DFT results

With PBEsol, we obtain for hcp palladium(0001) surface (thickness t = 11.4 Å) a mean nearest-neighbour distance of 2.725 angstrom, an extent of the slab's atomic coordinates along the surface normal of 9.104 angstrom and a separation of the closest pair of atoms of 2.725 angstrom.